| crystal | symmetry | case | functional | remark | result |
|---|---|---|---|---|---|
| beta-Si3N4 | P63/m | P on N's site, on the N site with 3 Si neighbours at a mean 1.73 Å, net spin 1 μB at charge +1 and 0 μB at charge 0, in a metastable form at charge 0 | r2SCAN | one charge is never the lowest (negative U); such barriers missed their lab check, and real ones can be far lower | classical capture barrier from the configuration-coordinate curves (electron capture at charge +1) 2.29 eV; classical capture barrier from the configuration-coordinate curves (hole capture at charge 0) 0.24 eV; Marcus capture barrier (hole capture at charge 0) 0.17 eV |
| amorphous phase of In-Ga-Zn-O with 2:1:1 cation stoichiometry | - | In atom (with a share of the trapped electrons; neighbours O at 2.11, 2.18, 2.26 and 2.40 Å; nearest metal In at 3.18 Å; 1.63 Å from the defect) at an O vacancy (charge 0; the missing O was bonded to 2 In and 1 Ga; nearest metals In at 1.6 Å, In at 1.8 Å, In at 2.7 Å, Ga at 2.8 Å and Ga at 3.4 Å) | r2SCAN | such values missed their lab check, which had only other elements; a learned potential made the glass | quadrupole coupling C_Q of ¹¹⁵In -190 MHz; field-gradient asymmetry η 0.28 |
| O/Al(100) with 0.8 O atoms nm⁻² adsorbed on the originally clean surface | - | reaction O(g) → O(surface), 1.27 nm² cell | RPBE//r2SCAN+rVV10 | r2SCAN+rVV10 missed its lab check; a rebuilt layer, which a real surface needn't reach | mean reaction energy (from zero up to this coverage) -6.59 eV |
| amorphous In-Zn oxide (In:Zn = 1:3) | - | Zn atom (bonded to 4 O; 2.62 Å from the defect) at interstitial H (charge +1; as a hydroxyl; nearest metals Zn at 2.5 Å, Zn at 2.5 Å, Zn at 2.6 Å, Zn at 2.6 Å and Zn at 2.6 Å) | LAK on r2SCAN geometries | such values missed their lab check; a learned potential made the glass; includes a lasting rearrangement of the glass | quadrupole coupling C_Q of ⁶⁷Zn 28.5 MHz |
| the reaction CH3C(C)CHC(C)CH* + O* → CH3C(C)CHC(C)C* + OH* on Ru(0001) | - | - | RPBE//rev-vdW-DF2 | not checked against measurements | reaction energy (each species adsorbed separately) 0.70 eV |
| F on O's site in amorphous In-Zn oxide (In:Zn = 1:5) | - | at an O site originally bonded to Zn at 1.96 Å, Zn at 1.98 Å, Zn at 2.00 Å, In at 2.23 Å, Fermi level at the conduction band minimum, against ½F2 and ½O2 | HISS | a learned potential made the glass; not checked against measurements; one site in one model | formation energy (charge +1) -0.67 eV |
| extra carbon atom in an interstitial position near the SiO$_2$/SiC(11-20) boundary (4H polytype) | - | 6.4 Å into the 4H-SiC from interface 1, bonded to 1 C + 2 Si at charge +2, bonded to 1 C + 3 Si at charge -2 | HSE06 | one site in one model; this method missed its lab check | transition level above valence band of 4H-SiC (+2/+1) 0.89 eV; transition level below conduction band of 4H-SiC (+2/+1) 2.24 eV; transition level above valence band of amorphous SiO2 (+2/+1) 3.27 eV; transition level below conduction band of amorphous SiO2 (+2/+1) 4.20 eV; transition level above valence band of 4H-SiC (+1/0) 1.61 eV; transition level below conduction band of 4H-SiC (+1/0) 1.53 eV |
| barium-doped Hf$_{0.5}$Zr$_{0.5}$O$_2$ in the polar Pca2_1 phase, Ba on 3.12% of cation sites with compensating V_O on 1.56% of O sites | - | stress-free, one quasi-random Zr16Hf15BaO63 cell | HSE06 | not checked against measurements | Hill bulk modulus 198 GPa; Hill shear modulus 105 GPa |
| gaseous LaCp3(py) | - | py: pyridine | PBE0-D3(BJ) | - | dipole moment 6.03 D; HOMO energy -5.55 eV; calculated HOMO-LUMO gap 3.67 eV; zero-point energy 896.2 kJ/mol; standard entropy at 298 K 620 J/(mol K); harmonic wavenumber of the strongest infrared band 775 cm-1 |
| gas-phase reaction CoCp(C2H4)2 + H2 → CoH(C2H4)2 + CpH | - | - | transition-state theory on ωB97M-V//PBE0-D3(BJ) | not checked against measurements; spin-contaminated; the products need a change of spin; oxidative addition wasn't searched | log10 of the rate per molecule in s⁻¹ under 100 Pa of the co-reactant (200 °C) -19.3; log10 of the rate per molecule in s⁻¹ under 100 Pa of the co-reactant (300 °C) -15.1; log10 of the rate per molecule in s⁻¹ under 100 Pa of the co-reactant (400 °C) -12.1 |
| gas-phase dissociative electron attachment e⁻ + Ta(NtBu)(NEtMe)2 → Ta(NtBu)(NEtMe) + NEtMe⁻ | - | - | B2GP-PLYP-D3(BJ)//ωB97X-D3(BJ) | not checked against measurements | thermochemical threshold energy at 0 K 3.38 eV |
| bond-breaking step that turns adsorbed CH$_3$NCH$_2$ into adsorbed CH$_2$NCH$_2$ plus hydrogen adatom on N/Ti-terminated TiN(100) | - | - | rev-vdW-DF2 | - | C-H distance in the transition state (breaking bond) 1.81 Å; magnitude of the transition state's imaginary frequency (rigid slab) 491 cm-1; net Bader charge on the adsorbate in the transition state -0.98 e; zero-point correction to the forward barrier -0.18 eV |
| clean RuAl(110) | - | surface Ru atom (bonded to 6 Al and 4 Ru, and to C and O of the adsorbate; 0.1 Å above the adsorbate-free surface's top heavy atom) beside intact adsorbed HCHO, coverage 1.00 per nm² | RPBE ΔSCF on r2SCAN+rVV10 geometries | its lab check passed, but had no case like this | core-level Ru 3d5/2 binding-energy shift (relative to the substrate's own line) 0.29 eV |
| Sr(C$_5$H$_7$O$_2$)(H$_2$O)$_6$⁺ (aq) | - | dodecahedral, singlet, ligand bound by 2 carbonyl O; ligand, in any protonation state: acetylacetonate | B3LYP-D4/C-PCM with no outer waters | - | O-H bond length of the most positive H 0.969 Å; zero-point energy 654.6 kJ/mol; coordination number of Sr 8 |
| a-InGaZnO$_4$ (cooling rate 3 K/ps) | - | O atom (neighbours Ga at 1.85 Å (which has 4 O), Ga at 1.90 Å (4 O), In at 2.08 Å (5 O); 2.53 Å from the defect) at an O vacancy holding one H (charge +1; as H on metal; the missing O was bonded to 1 In and 2 Ga; nearest metals Ga at 1.5 Å, Ga at 2.0 Å, In at 2.5 Å, In at 3.2 Å and Ga at 3.6 Å) | r2SCAN | not checked against measurements; a learned potential made the glass; includes a lasting rearrangement of the glass; without the cell's charged background, about 0.2 eV higher per unit of positive charge; with the core hole its sign may differ | initial-state O 1s binding-energy shift (relative to its element's mean in the defect-free film) 0.76 eV; initial-state O 1s binding-energy shift (relative to the same atom without the defect) 1.09 eV |
| F$_2$ adsorbed on α-cristobalite SiO$_2$(101) with 4.9 Si-CH$_3$ per nm² | - | coverage 0.61 per nm², intact | ωB97M-V//r2SCAN+rVV10 | not checked against measurements; at best metastable, as a reacted form is lower in r2SCAN+rVV10 | adsorption energy (negative if bound) -0.08 eV |
| aluminum oxide | R-3c | slip by 1/3[20-2-1] on the (01-12) plane, between atomic planes 1.35 Å apart | PBEsol on r2SCAN geometries | not checked against measurements | unstable stacking fault energy (relaxed only along the normal) 4259 mJ/m² |
| isolated neutral H–Ag atom pair | - | lowest electronic state found | scalar-relativistic r2SCAN | - | highest occupied orbital energy (0.25 Å apart) -5.73 eV; highest occupied orbital energy (0.3 Å apart) -5.73 eV; highest occupied orbital energy (0.35 Å apart) -5.74 eV; highest occupied orbital energy (0.4 Å apart) -5.75 eV; highest occupied orbital energy (0.45 Å apart) -5.76 eV; highest occupied orbital energy (0.5 Å apart) -5.78 eV |
| an extra Zn atom in amorphous Ta2N | - | relaxed from the largest voids, mean over sites | RPBE on r2SCAN geometries | the same calculation in r2SCAN missed its lab check; a learned potential made the glass; the glass settled further at some sites; other atoms move most in some hops; single hops understate the barrier to diffusion | barrier of the easiest single hop 1.96 eV; solution energy at the easiest hop's saddle (against bulk Zn) 2.20 eV |
| silicon | Fd-3m | ordered alloy with tin at a site fraction x = 1/32 on the silicon sublattice, neutral Si31Sn cell of symmetry I-43m, in tension along [111], other stresses relaxed | r2SCAN | - | true tensile stress (at 1% tensile strain) 1.86 GPa; true tensile stress (at 2.5% tensile strain) 4.55 GPa; true tensile stress (at 5% tensile strain) 8.75 GPa; true tensile stress (at 7.5% tensile strain) 12.5 GPa; true tensile stress (at 10% tensile strain) 15.7 GPa; true tensile stress (at 12.5% tensile strain) 18.2 GPa |
| 4H-silicon carbide | - | potassium incorporated on the carbon sublattice (K$_\text{C}$), on the 2b site with 4 Si neighbours at a mean 1.88 Å | r2SCAN | the spin is unsure | unpaired electrons (charge -2) 1; local moment on the K atom (charge -2, in its PAW sphere) 0.02 μB |
| an isolated pair of neutral Ar and As atoms | - | lowest electronic state found, the interaction energy over the bare nuclei's repulsion | scalar-relativistic r2SCAN | not checked against measurements | screening function (0.5 Å apart) 0.0675; screening function (0.6 Å apart) 0.0443; screening function (0.7 Å apart) 0.0309; screening function (0.8 Å apart) 0.0227; screening function (0.9 Å apart) 0.0170; screening function (1 Å apart) 0.0127 |
| clean W(110) | - | reaction Hf(OtBu)4 → C16H35HfO4* + H* (by C-H scission; Hf(OtBu)4 = tetrakis(tert-butoxo)hafnium) at a full inhibitor layer of acetylacetone (enol) (bound by Hacac → C5H7O2* + ½ H2; 2.7 per nm²), less one molecule per cell,, 1.48 nm² cell | r2SCAN+rVV10 | not checked against measurements | transition-state energy (relative to the separated reactants) -0.40 eV; activation barrier (from the adsorbed state) 0.67 eV; shift of the transition-state energy by the inhibitor (inhibited less uninhibited surface, each at its best site) 2.50 eV; reaction energy (from the separated reactants to the adsorbed products) -1.27 eV |
| nickel monosilicide | Pnma | ruthenium incorporated on the nickel sublattice (Ru$_\text{Ni}$) | RPBE + defect scattering theory | not checked against measurements | residual resistivity in the dilute limit (averaged over directions) 9.68 μΩ cm per at.% |
| aqueous half-reaction [Fe(CN)(H2O)5]²⁺ + e⁻ ⇌ [Fe(CN)(H2O)5]⁺ | - | ligand, in any protonation state: cyanide | ωB97M-V/SMD//B3LYP-D4 with no outer waters and a literature proton hydration energy | this method missed its lab check; the method's mean absolute error on like measurements is 0.49 V | standard reduction potential vs SHE 1.78 V |
| ZrO$_2$ in space group Pca2₁ (No. 29) | - | (001) film at -1% biaxial strain, lowest unconstrained path found for polarization reversal in 32 formula units | r2SCAN+rVV10 | not checked against measurements | switching barrier 30.9 meV per formula unit |
| cluster of 3 In atoms on graphene | - | unreacted with the surface | r2SCAN+rVV10 | this method missed its lab check | energy of the heaped or upright form less the flat-lying form 0.17 eV |
| Re-doped 2H-MoSe$_2$ (P63/mmc, 12.5% of Mo sites substituted, 2.0×10²¹ cm⁻³) | - | bulk layered crystal, periodic array of neutral dopants, at the undoped r2SCAN+rVV10 lattice, no spin-orbit coupling | LAK on r2SCAN+rVV10 geometries | the same calculation in HSE06 missed its lab check | optical effective mass along c (undoped host with as many electrons in rigid bands) 0.782 m_e; optical effective mass perpendicular to c (undoped host with as many electrons in rigid bands) 0.795 m_e |
| free-standing (100) film of 3 cation layers cut from body-centred tetragonal (P42/mnm) ZnO | - | indexed on a 5.5 × 5.5 × 3.3 Å cell, bare | r2SCAN+rVV10 | not checked against measurements | mean bond length of O bound to 3 cations (at the surface) 1.87 Å; mean Bader charge of O bound to 3 cations (at the surface) -1.24 e; mean bond length of O bound to 4 cations (at the surface) 1.96 Å; mean Bader charge of O bound to 4 cations (at the surface) -1.26 e |
| GeO2 | P42/mnm | slip by [110] on (001), between atomic planes 1.44 Å apart | LDA on r2SCAN geometries | not checked against measurements; a relaxation didn't converge; the crystal came apart on this path, so it's no barrier to slip | unstable stacking fault energy (relaxed only along the normal) 5718 mJ/m² |
| gas-phase reaction WCl5 + Si(OH)(CH3)(OSiH3)2 → W(OSi(CH3)(OSiH3)2)Cl4 + HCl | - | second reactant: a molecular model of a silanol beside a methyl; surface modeled: a low-k organosilicate | PBE0-D3(BJ)//ωB97X-D3(BJ) | not checked against measurements; strong spin-orbit coupling is left out | reaction enthalpy at 298 K -55.0 kJ/mol |
| gas-phase dissociation VO(OiPr) → VO + OiPr | - | - | r2SCAN-D4//ωB97X-D3(BJ) | not checked against measurements | bond dissociation energy at 0 K 3.78 eV |